First-principles data

At the DFT (PBEsol) level, Ba₂ScAsO₆ [Fm3̄m, #225] shows a longitudinal wave speed c_L in a polycrystal of 6.808 km s⁻¹, a transverse sound velocity v_t of the polycrystalline aggregate of 4.021 km s⁻¹ and a Debye temperature from elastic constants of 569.3 K. At the DFT (r2SCAN) level, Ni2AgIn [P4/mmm] shows a ΔE_f of 0.04 eV atom⁻¹. At the hybrid DFT (HSE06) level, CsGaPH [P3m1, #156] shows a calculated VBM–CBM gap of 2.29 eV. According to DFT (PBEsol), TiSiC₂ [P3m1, #156] has a compression modulus of 180 GPa.